Calculated properties

## MgCuGa (Amm2)
r2SCAN results
formation energy from the elements: -0.18 eV atom⁻¹

## Bi2O2Se (I4/mmm, tetragonal)
HSE06 results
theoretical band-gap energy: 1.09 eV

## WReNi2Ir2 (P21/m)
r2SCAN results
shear elastic modulus: 145 GPa
Young's modulus E: 379 GPa

## LiAsF6 (Fm-3m, cubic)
PBE results
mean atomic volume: 14.2 Å^3/atom

## Rb4Ni2O7 (P-3m1, trigonal)
r2SCAN results
theoretical direct band gap: 0.75 eV

## KNaFe2Se4 (I-4, tetragonal)
r²SCAN+rVV10 results
maximum magnetic moment on an individual atom: 3.48 μ_B
saturation magnetization: 0.00 T
energy gain of the FM state over the most stable alternative spin configuration: -438 meV per magnetic atom

## pyrochlore AlF3
r2SCAN results
shear elastic modulus: 62.2 GPa
Young's modulus E: 149 GPa

## NaGaGe2O6 clinopyroxene
r²SCAN+rVV10 results
K_0: 102 GPa

## LuCo2Al (Fm-3m)
LDA results
mean atomic volume: 13.3 Å^3/atom

## BaMg4GeAs2 (P4/mmm, tetragonal)
r²SCAN+rVV10 results
formation energy from the elements: -0.82 eV atom⁻¹

## U2BC (C2/m)
r2SCAN results
mean atomic volume: 13.9 Å^3/atom

## Tl2ScInSe4 (P2/m)
r²SCAN+rVV10 results
mass per unit volume: 6.98 g/cm³
E_hull (compound itself excluded from the hull): 28 meV atom⁻¹
cohesion energy: 3.83 eV atom⁻¹
density of states at the Fermi level: 0.03 per eV per atom

## NaGa2H7 (C2, monoclinic)
r2SCAN results
mass per unit volume: 1.65 g/cm³
cohesion energy: 2.35 eV atom⁻¹

## Ho2NiPt7 (I4/mmm, tetragonal)
r2SCAN results
remark: 4f moments left out; the magnetic order is undecided
magnetic moment per atom: 0.16 μB/atom

## Lu6Ni2Ga (Immm)
r2SCAN results
magnetic moment per atom: 0.00 μB/atom

## Na2Mn3(AsO4)3 (C2/c, monoclinic)
r²SCAN+U results
theoretical band-gap energy: 0.00 eV